Calculated properties

| Compound | Symmetry | Functional | Result |
|---|---|---|---|
| Mg2TaAlB8 | P6/mmm | DFT (r2SCAN) | mean atoms-in-molecules (AIM) basin volume for Mg 5.0 Å³; mean atoms-in-molecules (AIM) basin volume for Ta 11.4 Å³; mean atoms-in-molecules (AIM) basin volume for Al 4.0 Å³; mean atoms-in-molecules (AIM) basin volume for B 10.5 Å³ |
| TiNbSn intermetallic | P6₃/mmc, no. 194 | DFT (r2SCAN) | mean atoms-in-molecules (AIM) basin volume for Ti 11.8 Å³; mean atoms-in-molecules (AIM) basin volume for Nb 18.7 Å³; mean atoms-in-molecules (AIM) basin volume for Sn 24.7 Å³ |
| Ba₂PtH₆ (barium platinum hydride) | Cmce, no. 64 | DFT (r2SCAN) | mean atoms-in-molecules (AIM) basin volume for Ba 26.0 Å³; mean atoms-in-molecules (AIM) basin volume for Pt 23.8 Å³; mean atoms-in-molecules (AIM) basin volume for H 9.1 Å³ |
| NaAgMg₂Br₆ (sodium silver magnesium bromide) | C2/c, no. 15 | r²SCAN+rVV10 | mean atoms-in-molecules (AIM) basin volume for Na 9.6 Å³; mean atoms-in-molecules (AIM) basin volume for Ag 20.2 Å³; mean atoms-in-molecules (AIM) basin volume for Mg 6.6 Å³; mean atoms-in-molecules (AIM) basin volume for Br 41.4 Å³ |
| RbHg₂I (rubidium mercury iodide) | Cmcm, no. 63 | r²SCAN+rVV10 | mean atoms-in-molecules (AIM) basin volume for Rb 28.5 Å³; mean atoms-in-molecules (AIM) basin volume for Hg 32.7 Å³; mean atoms-in-molecules (AIM) basin volume for I 55.2 Å³ |
| ScZrCSe | P6₃mc, no. 186 | DFT (r2SCAN) | mean atoms-in-molecules (AIM) basin volume for Sc 10.2 Å³; mean atoms-in-molecules (AIM) basin volume for Zr 12.9 Å³; mean atoms-in-molecules (AIM) basin volume for C 17.2 Å³; mean atoms-in-molecules (AIM) basin volume for Se 25.2 Å³ |
| Fr₂RbAmF₆ (francium rubidium americium fluoride) | R3̄m, no. 166 | DFT (r2SCAN) | mean atoms-in-molecules (AIM) basin volume for Fr 43.5 Å³; mean atoms-in-molecules (AIM) basin volume for Rb 24.9 Å³; mean atoms-in-molecules (AIM) basin volume for Am 18.2 Å³; mean atoms-in-molecules (AIM) basin volume for F 18.6 Å³ |
| Ba₂AcRhO₆ (barium actinium rhodium oxide) | C2/m, no. 12 | DFT (r2SCAN) | mean atoms-in-molecules (AIM) basin volume for Ba 23.9 Å³; mean atoms-in-molecules (AIM) basin volume for Rh 10.1 Å³; mean atoms-in-molecules (AIM) basin volume for Ac 20.1 Å³; mean atoms-in-molecules (AIM) basin volume for O 14.0 Å³ |